Calculated properties

amorphous HfO$_{2}$ with 6.7×10¹⁴ OH/cm², tris(methylcyclopentadienyl)yttrium adsorbed on a full inhibitor layer of aniline (bound by aniline + OH* → C6H6N* + H2O; 4.2 per nm²), A = 1.19 nm² per cell by transition-state theory on ωB97M-V//r²SCAN+rVV10 (remark: not checked against measurements; one patch of a glass that a learned potential made; with estimated vibrations) → Arrhenius E$_{des}$ for intact molecular desorption at 250 °C 0.91 eV, lg(k$_{des}$/s⁻¹), molecular desorption, T = 150 °C 7.4, lg(k$_{des}$/s⁻¹), molecular desorption, T = 250 °C 9.5, lg(k$_{des}$/s⁻¹), molecular desorption, T = 350 °C 10.9
bare TiN(100), reaction TiI4 → TiI3* + I* at a full inhibitor layer of aniline (bound by aniline → C6H6N* + ½ H2; 4.5 per nm²), 1.78 nm² cell by r²SCAN+rVV10 (remark: not checked against measurements; an unconfirmed saddle) → apparent barrier (transition state vs. separated reactants) 1.38 eV, activation barrier from the adsorbed state 1.91 eV, ΔE$_{TS}$, inhibited minus uninhibited surface, each at its best site 5.12 eV